Within r2SCAN-D4/SMD//B3LYP-D4, aqueous-phase HF attack cleaving the Ge–N linkage of the Ge(OH)₃-NHGe(OH)₃ cluster representing an oxidized germanium nitride surface (extra explicit waters: 3, etchant: 1 M, mechanism: associative) (remark: this method missed its lab check) is found to have a free energy of the pre-reaction complex with respect to the isolated reactants at 25 °C of 2.9 kJ/mol, a ΔG‡(TS1) vs. separated reactants (Ge–F formation + H transfer, 25 °C) of 14.2 kJ/mol, a free energy of intermediate 1 (adduct) at 25 °C with respect to the separated reactants of 4.1 kJ/mol, a TS2 free energy referenced to the free reactants (H-transfer step, T = 25 °C) of 5.5 kJ/mol, a ΔG of the second intermediate vs. separated reactants (adduct, 25 °C) of -30.5 kJ/mol and a ΔG(TS3, Ge–N cleavage) vs. separated reactants at 25 °C of -8.8 kJ/mol.

the aqueous cleavage of the Si-O bond of Si(OSiH3)F2-OSiH3 (a cluster model of SiO2) by acid hydrolysis with H3O⁺ (3 further explicit waters, etchant at 1 mol/L, associative path) was studied in ωB97M-V/SMD//B3LYP-D4 (remark: this method missed its lab check; probably too high, as the hydronium must stay beside the bond), where its free energy of the pre-reaction complex with respect to the isolated reactants at 25 °C equals 39.8 kJ/mol, its Gibbs energy of activation Δ‡G for TS1 measured from the isolated reactants (formation of the Si-O bond, 25 °C) equals 72.1 kJ/mol, its free energy of intermediate 1 (adduct) at 25 °C with respect to the separated reactants equals 68.2 kJ/mol, its TS2 free energy referenced to the free reactants (H-transfer step, T = 25 °C) equals 79.2 kJ/mol, its ΔG of the second intermediate vs. separated reactants (adduct, 25 °C) equals 77.7 kJ/mol and its relative Gibbs energy of intermediate 3 (adduct, 25 °C, separated reactants = 0) equals 77.4 kJ/mol.

Within ωB97M-V/C-PCM//B3LYP-D4, Ge–N bond breaking by acid (H₃O⁺) hydrolysis at an oxidized germanium nitride surface in water (cluster model: Ge(OH)₃-NHGe(OH)₃) (extra explicit waters: 3, etchant: 1 M, mechanism: associative) (remark: this method missed its lab check) is found to have a free energy of the pre-reaction complex with respect to the isolated reactants at 25 °C of 40.5 kJ/mol, a Gibbs energy of activation Δ‡G for TS1 measured from the isolated reactants (formation of the Ge-O bond, 25 °C) of 36.3 kJ/mol, a ΔGIM relative to the sum of the isolated reactants (adduct intermediate, T = 25 °C) of 19.0 kJ/mol, a G(TS2) − G(separated reactants) for Ge–N bond breaking with H transfer at 25 °C of 41.3 kJ/mol and a relative free energy of the product complex (PC) at 25 °C, with the sum of the isolated reactants set to zero of -17.8 kJ/mol.

Within ωB97M-V/SMD//B3LYP-D4, the aqueous-phase reaction of HF, aided by H₃O⁺, with the silicon nitride model compound Si(NH₂)(OH)₂-NH₂ to break the Si–N bond (microsolvated by 3 additional H2O, c(preassociated etchant) = 1 mol/L, associative path) (remark: this method missed its lab check) is found to have a free energy of the pre-reaction complex with respect to the isolated reactants at 25 °C of -20.7 kJ/mol, a Gibbs energy of activation Δ‡G for TS1 measured from the isolated reactants (formation of the Si-O bond, 25 °C) of -11.3 kJ/mol, a free energy of intermediate 1 (adduct) at 25 °C with respect to the separated reactants of -37.4 kJ/mol, a relative Gibbs energy of TS2 (2 H transfers, 25 °C, separated reactants = 0) of -26.9 kJ/mol, a ΔG of the second intermediate vs. separated reactants (adduct, 25 °C) of -89.2 kJ/mol and a Gibbs free energy of the third transition state (Si–F bond formation with 3 H transfers) relative to the separated reactants at 25 °C of -47.0 kJ/mol.

Within ωB97M-V/SMD//B3LYP-D4, hydrolytic cleavage of the gallium–nitrogen bond of the GaN model compound GaCl₂(H₂O)-NH₂ by H₃O⁺ in aqueous acid (reactants plus 3 explicit H2O, etchant conc. 1 M, hydrolysis route) (remark: this method missed its lab check; includes the metal's uptake of water; the metal may hold too few waters) is found to have a free energy of the pre-reaction complex with respect to the isolated reactants at 25 °C of 14.6 kJ/mol, a Gibbs energy of the transition state relative to the separated reactants (Ga-N breaks and H transfer, 25 °C) of 57.4 kJ/mol and a relative free energy of the product complex (PC) at 25 °C, with the sum of the isolated reactants set to zero of 1.8 kJ/mol.

the aqueous cleavage of the Si-Cl bond of Si(OSiH3)2(OH)-Cl (a cluster model of SiO2 with leftover Cl) by water (in neat water with 3 additional explicit waters, associative route) was studied in r2SCAN-D4/SMD//B3LYP-D4 (remark: this method missed its lab check), where its free energy of the pre-reaction complex with respect to the isolated reactants at 25 °C equals 8.0 kJ/mol, its Gibbs energy of activation Δ‡G for TS1 measured from the isolated reactants (formation of the Si-O bond, 25 °C) equals 42.2 kJ/mol, its ΔGIM relative to the sum of the isolated reactants (adduct intermediate, T = 25 °C) equals 23.3 kJ/mol, its ΔG(TS2, Si–Cl cleavage + 2 H transfers) vs. separated reactants at 25 °C equals 23.2 kJ/mol and its relative free energy of the product complex (PC) at 25 °C, with the sum of the isolated reactants set to zero equals -34.4 kJ/mol.

Within DLPNO-CCSD(T)/CBS//B3LYP-D4 plus ωB97M-V/SMD solvation, the aqueous cleavage of the Ge-H bond of Ge(OH)3-H by HF2⁻ (3 further explicit waters, etchant at 1 mol/L, associative path) (remark: this method missed its lab check) is found to have a free energy of the pre-reaction complex with respect to the isolated reactants at 25 °C of 14.5 kJ/mol, a Gibbs energy of activation Δ‡G for TS1 measured from the isolated reactants (formation of the Ge-F bond, 25 °C) of 39.3 kJ/mol, a ΔGIM relative to the sum of the isolated reactants (adduct intermediate, T = 25 °C) of 39.8 kJ/mol, a G(TS2) − G(separated reactants) for the Ge–H bond-breaking and H-transfer step at 25 °C of 128.3 kJ/mol and a relative free energy of the product complex (PC) at 25 °C, with the sum of the isolated reactants set to zero of -23.0 kJ/mol.

Within LC-ωPBE-D3(BJ)/SMD//B3LYP-D4, the aqueous oxidation of the Si-H bond of SiH2(GeH3)-H (a cluster model of SiGe) by HO2⁻ (3 further explicit waters, etchant at 1 mol/L, multistep oxidation) (remark: this method missed its lab check) is found to have a free energy of the pre-reaction complex with respect to the isolated reactants at 25 °C of 16.4 kJ/mol, a Gibbs energy of activation Δ‡G for TS1 measured from the isolated reactants (formation of the Si-O bond, 25 °C) of 36.6 kJ/mol, a ΔGIM relative to the sum of the isolated reactants (adduct intermediate, T = 25 °C) of 23.4 kJ/mol, a Gibbs energy at 25 °C of the second activated complex (formation of H–O, scission of Si–H and O–O, transfer of hydrogen) taking the separated reactants as zero of 106.3 kJ/mol and a relative free energy of the product complex (PC) at 25 °C, with the sum of the isolated reactants set to zero of -417.4 kJ/mol.

Within LC-ωPBE-D3(BJ)/SMD//B3LYP-D4, the aqueous cleavage of the Si-P bond of SiH2(OH)-PH2 (a cluster model of phosphorus-doped silicon) by HF2⁻ (extra explicit waters: 3, etchant: 1 M, mechanism: associative) (remark: this method missed its lab check) is found to have a free energy of the pre-reaction complex with respect to the isolated reactants at 25 °C of 21.5 kJ/mol, a ΔGIM relative to the sum of the isolated reactants (adduct intermediate, T = 25 °C) of 33.2 kJ/mol, a G(TS2) − G(separated reactants) for Si–P bond breaking with H transfer at 25 °C of 42.2 kJ/mol and a relative free energy of the product complex (PC) at 25 °C, with the sum of the isolated reactants set to zero of -68.6 kJ/mol.

Within LC-ωPBE-D3(BJ)/SMD//B3LYP-D4, the acid-hydrolytic rupture of the Si–N linkage of Si(OH)₃-NH₂ (a molecular model of silicon nitride) by H₃O⁺ in aqueous media (no further explicit waters, etchant at 1 mol/L, associative path) (remark: this method missed its lab check; with so few waters the separated reactants lie too high, so the etchant seems too reactive) is found to have a free energy of the pre-reaction complex with respect to the isolated reactants at 25 °C of -70.2 kJ/mol, a Gibbs energy of activation Δ‡G for TS1 measured from the isolated reactants (formation of the Si-O bond, 25 °C) of -64.1 kJ/mol, a ΔGIM relative to the sum of the isolated reactants (adduct intermediate, T = 25 °C) of -66.6 kJ/mol, a G(TS2) − G(separated reactants) for Si–N bond breaking with H transfer at 25 °C of 6.7 kJ/mol and a relative free energy of the product complex (PC) at 25 °C, with the sum of the isolated reactants set to zero of -137.1 kJ/mol.

the aqueous cleavage of the Si-Ge bond of Si(GeH3)2(OH)-GeH3 (a cluster model of SiGe) by HF (3 further explicit waters, etchant at 1 mol/L, associative path) was studied in r2SCAN-D4/SMD//B3LYP-D4 (remark: this method missed its lab check), where its free energy of the pre-reaction complex with respect to the isolated reactants at 25 °C equals 17.1 kJ/mol, its free energy of intermediate 1 (adduct) at 25 °C with respect to the separated reactants equals 51.2 kJ/mol, its Gibbs free energy change ΔG on going from the separated reactants to the second TS (Si–Ge scission) at 25 °C equals 73.6 kJ/mol, its Gibbs free energy of the second intermediate (bond cleaved, new group on the central atom) relative to the separated reactants at 25 °C equals 60.0 kJ/mol and its relative free energy of the product complex (PC) at 25 °C, with the sum of the isolated reactants set to zero equals -64.5 kJ/mol.

Within ωB97M-V/SMD//B3LYP-D4, the aqueous cleavage of the Ge-O bond of Ge(OH)3-OSiH3 (a cluster model of SiGe's oxide) by water (3 further explicit waters, in pure water, associative path) (remark: this method missed its lab check) is found to have a free energy of the pre-reaction complex with respect to the isolated reactants at 25 °C of 14.7 kJ/mol, a Gibbs energy of activation Δ‡G for TS1 measured from the isolated reactants (formation of the Ge-O bond, 25 °C) of 26.7 kJ/mol, a free energy of intermediate 1 (adduct) at 25 °C with respect to the separated reactants of 26.1 kJ/mol, a ΔG of the second intermediate vs. separated reactants (adduct, 25 °C) of 51.8 kJ/mol, a relative Gibbs energy of intermediate 3 (adduct, 25 °C, separated reactants = 0) of 44.3 kJ/mol and a relative free energy of the product complex (PC) at 25 °C, with the sum of the isolated reactants set to zero of 23.9 kJ/mol.

the aqueous cleavage of the Si-H bond of Si(AsH2)(SiH3)(OH)-H (a cluster model of silicon with arsenic) by HF2⁻ (extra explicit waters: 3, etchant: 1 M, mechanism: associative) was studied in ωB97M-V/SMD//B3LYP-D4 (remark: this method missed its lab check), where its free energy of the pre-reaction complex with respect to the isolated reactants at 25 °C equals 17.5 kJ/mol, its Gibbs energy of activation Δ‡G for TS1 measured from the isolated reactants (formation of the Si-F bond, 25 °C) equals 48.0 kJ/mol, its ΔGIM relative to the sum of the isolated reactants (adduct intermediate, T = 25 °C) equals 31.4 kJ/mol, its G(TS2) − G(separated reactants) for the Si–H bond-breaking and H-transfer step at 25 °C equals 57.1 kJ/mol and its relative free energy of the product complex (PC) at 25 °C, with the sum of the isolated reactants set to zero equals -67.2 kJ/mol.

Within ωB97M-V/SMD//B3LYP-D4, the aqueous cleavage of the Si-Si bond of Si(SiH3)(NH2)(OH)-SiH3 (a cluster model of silicon with nitrogen) by OH⁻ (3 further explicit waters, etchant at 1 mol/L, associative path) (remark: this method missed its lab check) is found to have a free energy of the pre-reaction complex with respect to the isolated reactants at 25 °C of -7.4 kJ/mol, a Gibbs energy of activation Δ‡G for TS1 measured from the isolated reactants (formation of the Si-O bond, 25 °C) of 40.0 kJ/mol, a free energy of intermediate 1 (adduct) at 25 °C with respect to the separated reactants of 10.5 kJ/mol, a ΔG(separated reactants → TS2) for Si–Si bond cleavage at 25 °C of 12.6 kJ/mol, a Gibbs free energy of the second intermediate (bond cleaved, new group on the central atom) relative to the separated reactants at 25 °C of -16.4 kJ/mol and a Gibbs free energy of TS3 (H transfer) relative to the separated reactants at 25 °C of -7.8 kJ/mol.

Within r2SCAN-D4/SMD//B3LYP-D4, the aqueous cleavage of the Si-O bond of Si(OCH3)2(CH=CH2)-OCH3 by OH⁻ (extra explicit waters: 3, etchant: 1 M, mechanism: associative) (remark: this method missed its lab check) is found to have a free energy of the pre-reaction complex with respect to the isolated reactants at 25 °C of 31.2 kJ/mol, a Gibbs energy of activation Δ‡G for TS1 measured from the isolated reactants (formation of the Si-O bond, 25 °C) of 65.6 kJ/mol, a ΔGIM relative to the sum of the isolated reactants (adduct intermediate, T = 25 °C) of 20.5 kJ/mol, a G(TS2) − G(separated reactants) for Si–O bond breaking with H transfer at 25 °C of 36.7 kJ/mol and a relative free energy of the product complex (PC) at 25 °C, with the sum of the isolated reactants set to zero of -18.8 kJ/mol.

HF-mediated Ge–O bond scission in the GeO₂ model cluster GeCl(OH)₂-OGeH₃ in water (extra explicit waters: 3, etchant: 1 M, mechanism: associative) was studied in ωB97M-V/SMD//B3LYP-D4 (remark: this method missed its lab check), where its free energy of the pre-reaction complex with respect to the isolated reactants at 25 °C equals 21.0 kJ/mol, its Gibbs energy change at 25 °C on going from the separated reactants to transition state 1 (Ge-F formation accompanied by 2 H transfers) equals 32.4 kJ/mol, its free energy of intermediate 1 (adduct) at 25 °C with respect to the separated reactants equals 12.4 kJ/mol, its TS2 free energy referenced to the free reactants (H-transfer step, T = 25 °C) equals 13.7 kJ/mol, its ΔG of the second intermediate vs. separated reactants (adduct, 25 °C) equals 9.2 kJ/mol and its ΔG(TS3, Ge–O cleavage) vs. separated reactants at 25 °C equals 31.7 kJ/mol.

the cleavage of the Hf–O bond of the hafnium silicate cluster model HfF₃-OSi(OH)₃ by HF₂⁻ in water (3 additional explicit waters, etchant concentration 1 mol/L, via initial coordination of the entering group to the metal) was studied in LC-ωPBE-D3(BJ)/SMD//B3LYP-D4 (remark: this method missed its lab check; includes the metal's uptake of water; the metal may hold too few waters; forms with a further bridge, which can be much lower, were left out), where its free energy of the pre-reaction complex with respect to the isolated reactants at 25 °C equals -93.0 kJ/mol, its Gibbs energy of activation Δ‡G for TS1 measured from the isolated reactants (formation of the Hf-F bond, 25 °C) equals -51.5 kJ/mol, its ΔG(INT1) at 25 °C relative to separated reactants (scissile bond intact, incoming non-water ligand coordinated to the metal) equals -110.0 kJ/mol, its TS2 free energy referenced to the free reactants (H-transfer step, T = 25 °C) equals -101.4 kJ/mol, its ΔG(separated reactants → Int2) at 25 °C, with the bond still intact and a new ligand other than water on the metal equals -99.8 kJ/mol and its ΔG(TS3, Hf–O cleavage) vs. separated reactants at 25 °C equals -65.2 kJ/mol.

Within r2SCAN-D4/SMD//B3LYP-D4, the aqueous cleavage of the Si-O bond of SiF-O at a corner of the cage Si4O6, whose other corners bear H (a cluster model of SiO2) by acid hydrolysis with H3O⁺ (extra explicit waters: 3, etchant: 1 M, mechanism: associative) (remark: this method missed its lab check; probably too high, as the hydronium must stay beside the bond) is found to have a free energy of the pre-reaction complex with respect to the isolated reactants at 25 °C of 36.2 kJ/mol, a ΔG‡(TS1) vs. separated reactants (Si–O formation + H transfer, 25 °C) of 55.5 kJ/mol, a free energy of intermediate 1 (adduct) at 25 °C with respect to the separated reactants of 48.7 kJ/mol, a free energy of the second transition state (Si–O bond formation and hydrogen transfer) with respect to the isolated reactants at 25 °C of 59.7 kJ/mol, a ΔG of the second intermediate vs. separated reactants (adduct, 25 °C) of 45.6 kJ/mol and a Gibbs free energy of TS3 (H transfer) relative to the separated reactants at 25 °C of 47.2 kJ/mol.

the aqueous cleavage of the Si-N bond of Si(NH2)3-NHSi(OH)3 (a cluster model of silicon nitride) by HF with H3O⁺ (3 further explicit waters, etchant at 1 mol/L, its parts already together, associative path) was studied in ωB97M-V/C-PCM//B3LYP-D4 (remark: this method missed its lab check), where its free energy of the pre-reaction complex with respect to the isolated reactants at 25 °C equals -39.4 kJ/mol, its Gibbs energy of activation Δ‡G for TS1 measured from the isolated reactants (formation of the Si-F bond, 25 °C) equals -30.3 kJ/mol, its free energy of intermediate 1 (adduct) at 25 °C with respect to the separated reactants equals -135.0 kJ/mol, its free energy of the second transition state (formation of the Si–O bond) relative to the isolated reactants at 25 °C equals -86.2 kJ/mol, its ΔG of the second intermediate vs. separated reactants (adduct, 25 °C) equals -91.4 kJ/mol and its relative Gibbs energy of intermediate 3 (adduct, 25 °C, separated reactants = 0) equals -96.1 kJ/mol.

Within PBE0-D3(BJ)/SMD//B3LYP-D4, the aqueous cleavage of the Si-N bond of Si(NHSiH3)2(NH2)-NH2 (a cluster model of silicon nitride) by OH⁻ (3 further explicit waters, etchant at 1 mol/L, associative path) (remark: this method missed its lab check) is found to have a free energy of the pre-reaction complex with respect to the isolated reactants at 25 °C of 25.4 kJ/mol, a Gibbs energy of activation Δ‡G for TS1 measured from the isolated reactants (formation of the Si-O bond, 25 °C) of 62.4 kJ/mol, a free energy of intermediate 1 (adduct) at 25 °C with respect to the separated reactants of 40.4 kJ/mol, a ΔG of the second intermediate vs. separated reactants (adduct, 25 °C) of 16.1 kJ/mol and a relative free energy of the product complex (PC) at 25 °C, with the sum of the isolated reactants set to zero of -40.8 kJ/mol.

the aqueous cleavage of the Si-O bond of SiF3-OB(OH)3⁻ (a cluster model of borosilicate glass) by HF2⁻ (3 further explicit waters, etchant at 1 mol/L, associative path) was studied in ωB97M-V/C-PCM//B3LYP-D4 (remark: this method missed its lab check; continuum solvation is poor at so high a charge), where its free energy of the pre-reaction complex with respect to the isolated reactants at 25 °C equals 32.0 kJ/mol, its Gibbs energy of activation Δ‡G for TS1 measured from the isolated reactants (formation of the Si-F bond, 25 °C) equals 37.4 kJ/mol, its free energy of intermediate 1 (adduct) at 25 °C with respect to the separated reactants equals -3.1 kJ/mol, its free energy of the second transition state (Si–O bond formation and hydrogen transfer) with respect to the isolated reactants at 25 °C equals 15.8 kJ/mol, its ΔG of the second intermediate vs. separated reactants (adduct, 25 °C) equals -6.8 kJ/mol and its Gibbs free energy of TS3 (H transfer) relative to the separated reactants at 25 °C equals -4.8 kJ/mol.

the aqueous oxidation of the Si-Si bond of SiH2(OH)-SiH2CH3 (a cluster model of carbon-doped silicon) by H2O2 (explicit solvation by 3 extra waters, 1 molar etchant, oxidation in more than one elementary step) was studied in ωB97M-V/C-PCM//B3LYP-D4 (remark: this method missed its lab check), where its free energy of the pre-reaction complex with respect to the isolated reactants at 25 °C equals 27.4 kJ/mol, its Gibbs energy change at 25 °C on going from the separated reactants to transition state 1 (Si-O formation accompanied by 2 H transfers) equals 92.7 kJ/mol, its ΔGIM relative to the sum of the isolated reactants (adduct intermediate, T = 25 °C) equals 92.9 kJ/mol, its free energy of the second transition state (Si–O bond forming, Si–Si and O–O bonds breaking, hydrogen transfer) with respect to the isolated reactants at 25 °C equals 113.6 kJ/mol and its relative free energy of the product complex (PC) at 25 °C, with the sum of the isolated reactants set to zero equals -532.4 kJ/mol.

silicon oxidation by aqueous H₂O₂ in the cluster approximation (Si-Si bond of Si(OH)F₂-SiH₃) (explicit solvation by 3 extra waters, 1 molar etchant, oxidation in more than one elementary step) was studied in DLPNO-CCSD(T)/CBS//B3LYP-D4 plus ωB97M-V/SMD solvation (remark: this method missed its lab check), where its free energy of the pre-reaction complex with respect to the isolated reactants at 25 °C equals 25.2 kJ/mol, its ΔGIM relative to the sum of the isolated reactants (adduct intermediate, T = 25 °C) equals 59.9 kJ/mol, its free energy of the second transition state (Si–O bond forming, Si–Si and O–O bonds breaking, hydrogen transfer) with respect to the isolated reactants at 25 °C equals 78.7 kJ/mol and its relative free energy of the product complex (PC) at 25 °C, with the sum of the isolated reactants set to zero equals -529.0 kJ/mol.

HF-mediated Sn–O bond scission in the SnO₂ model cluster Sn(OH)₃-OSn(OH)₃ in water (no further explicit waters, etchant at 1 mol/L, a path on which the metal first binds the new group) was studied in LC-ωPBE-D3(BJ)/SMD//B3LYP-D4 (remark: this method missed its lab check; includes the metal's uptake of water; the metal may hold too few waters; forms with a further bridge, which can be much lower, were left out), where its free energy of the pre-reaction complex with respect to the isolated reactants at 25 °C equals -0.6 kJ/mol, its ΔG(INT1) at 25 °C relative to separated reactants (scissile bond intact, incoming non-water ligand coordinated to the metal) equals -52.3 kJ/mol, its TS2 free energy referenced to the free reactants (H-transfer step, T = 25 °C) equals 12.0 kJ/mol, its ΔG(separated reactants → Int2) at 25 °C, with the bond still intact and a new ligand other than water on the metal equals -48.1 kJ/mol, its ΔG(TS3, Sn–O cleavage) vs. separated reactants at 25 °C equals -0.8 kJ/mol and its relative free energy of the product complex (PC) at 25 °C, with the sum of the isolated reactants set to zero equals -7.6 kJ/mol.

the aqueous cleavage of the Ge-Te bond of GeH2(OH)-TeGeH3 (a cluster model of GeTe) by water (3 further explicit waters, in pure water, direct path with no adduct) was studied in LC-ωPBE-D3(BJ)/SMD//B3LYP-D4 (remark: this method missed its lab check), where its free energy of the pre-reaction complex with respect to the isolated reactants at 25 °C equals 13.2 kJ/mol, its relative free energy of the TS (Ge-O formation, Ge-Te cleavage and H transfer, separated reactants = 0, 25 °C) equals 66.4 kJ/mol and its relative free energy of the product complex (PC) at 25 °C, with the sum of the isolated reactants set to zero equals 50.9 kJ/mol.

the reaction of Si(NHSiH₃)₂(OH)-NHSiH₃ (SiN cluster model) with liquid water to break the Si-N bond (in neat water with 3 additional explicit waters, direct route without adduct formation) was studied in ωB97M-V/SMD//B3LYP-D4 (remark: this method missed its lab check), where its free energy of the pre-reaction complex with respect to the isolated reactants at 25 °C equals 17.7 kJ/mol, its G(TS) − G(separated reactants) for Si–O bond making, Si–N bond breaking and 3 H transfers at 25 °C equals 100.0 kJ/mol and its relative free energy of the product complex (PC) at 25 °C, with the sum of the isolated reactants set to zero equals -15.3 kJ/mol.

Within ωB97M-V/C-PCM//B3LYP-D4, the aqueous cleavage of the Hf-N bond of Hf(NH2)3-NHHf(NH2)3 (a cluster model of a nitrogen-rich nitride of Hf) by HF2⁻ (3 additional explicit waters, etchant concentration 1 mol/L, via initial coordination of the entering group to the metal) (remark: this method missed its lab check; includes the metal's uptake of water; the metal may hold too few waters; forms with a further bridge, which can be much lower, were left out) is found to have a free energy of the pre-reaction complex with respect to the isolated reactants at 25 °C of -276.3 kJ/mol, a ΔG(INT1) at 25 °C relative to separated reactants (scissile bond intact, incoming non-water ligand coordinated to the metal) of -371.4 kJ/mol, a free energy of the second transition state (formation of the Hf–F bond) relative to the isolated reactants at 25 °C of -326.2 kJ/mol, a ΔG(separated reactants → Int2) at 25 °C, with the bond still intact and a new ligand other than water on the metal of -403.2 kJ/mol, a Gibbs free energy of TS3 (H transfer) relative to the separated reactants at 25 °C of -352.5 kJ/mol and a Gibbs free energy of the third intermediate (bond intact, new non-water ligand on the metal) relative to the separated reactants at 25 °C of -360.3 kJ/mol.

HF₂⁻ attack on the germanium model cluster Ge(GeH₃)₂F-H in water with cleavage of the Ge–H bond (extra explicit waters: 3, etchant: 1 M, mechanism: associative) was studied in ωB97M-V/SMD//B3LYP-D4 (remark: this method missed its lab check), where its free energy of the pre-reaction complex with respect to the isolated reactants at 25 °C equals 25.3 kJ/mol, its ΔGIM relative to the sum of the isolated reactants (adduct intermediate, T = 25 °C) equals 20.1 kJ/mol, its G(TS2) − G(separated reactants) for the Ge–H bond-breaking and H-transfer step at 25 °C equals 118.2 kJ/mol and its relative free energy of the product complex (PC) at 25 °C, with the sum of the isolated reactants set to zero equals -6.6 kJ/mol.

the scission of the boron–fluorine bond of the anion [B(OH)F₂-F]⁻ by aqueous OH⁻ (explicit solvation by 3 extra waters, 1 molar etchant, dissociative channel) was studied in LC-ωPBE-D3(BJ)/SMD//B3LYP-D4 (remark: this method missed its lab check; continuum solvation is poor at so high a charge), where its free energy of the pre-reaction complex with respect to the isolated reactants at 25 °C equals 39.0 kJ/mol, its Gibbs energy of the first transition state relative to the separated reactants (B-F breaks, 25 °C) equals 91.8 kJ/mol, its Gibbs free energy of the intermediate (bond cleaved, nothing in its place) relative to the separated reactants at 25 °C equals 72.8 kJ/mol, its free energy of the second transition state (formation of the B–O bond) relative to the isolated reactants at 25 °C equals 93.0 kJ/mol and its relative free energy of the product complex (PC) at 25 °C, with the sum of the isolated reactants set to zero equals -2.8 kJ/mol.

Within ωB97M-V/C-PCM//B3LYP-D4, HF₂⁻-induced rupture of the Si–Si bond in the model SiGe cluster SiH₂(OH)-Si(SiH₃)₂GeH₃ in water (extra explicit waters: 3, etchant: 1 M, mechanism: associative) (remark: this method missed its lab check) is found to have a free energy of the pre-reaction complex with respect to the isolated reactants at 25 °C of 27.6 kJ/mol, a free energy of intermediate 1 (adduct) at 25 °C with respect to the separated reactants of 65.7 kJ/mol, a Gibbs energy of the second transition state relative to the separated reactants (Si-F forms, Si-O breaks and H transfer, 25 °C) of 91.0 kJ/mol, a ΔG of the second intermediate vs. separated reactants (adduct, 25 °C) of 23.3 kJ/mol, a Gibbs energy of the third transition state relative to the separated reactants (Si-Si breaks and H transfer, 25 °C) of 40.9 kJ/mol and a Gibbs free energy of intermediate 3 (bond cleaved, new group on the central atom) relative to the separated reactants at 25 °C of 13.3 kJ/mol.

Within ωB97M-V/SMD//B3LYP-D4, the aqueous cleavage of the Si-O bond of Si(C3H7)(OH)2-OSiH3 (a cluster model of a low-k film or a silane's monolayer) by water (helped by H3PO4) (extra explicit waters: 3, etchant: 1 M, mechanism: associative) (remark: this method missed its lab check) is found to have a free energy of the pre-reaction complex with respect to the isolated reactants at 25 °C of 31.8 kJ/mol, a Gibbs energy of activation Δ‡G for TS1 measured from the isolated reactants (formation of the Si-O bond, 25 °C) of 84.0 kJ/mol, a ΔGIM relative to the sum of the isolated reactants (adduct intermediate, T = 25 °C) of 79.7 kJ/mol, a ΔG(TS2, Si–O cleavage + 2 H transfers) vs. separated reactants at 25 °C of 92.6 kJ/mol and a relative free energy of the product complex (PC) at 25 °C, with the sum of the isolated reactants set to zero of 49.0 kJ/mol.

the Si–C bond-breaking reaction between H2O and the organosilicate low-k model compound Si(OH)₂F-CH₃ in the aqueous phase (in neat water with 3 additional explicit waters, direct route without adduct formation) was studied in PBE0-D3(BJ)/SMD//B3LYP-D4 (remark: this method missed its lab check), where its free energy of the pre-reaction complex with respect to the isolated reactants at 25 °C equals 3.7 kJ/mol, its Gibbs energy of the transition state relative to the separated reactants (Si-O forms, Si-C breaks and 3 H transfers, 25 °C) equals 178.1 kJ/mol and its relative free energy of the product complex (PC) at 25 °C, with the sum of the isolated reactants set to zero equals -71.6 kJ/mol.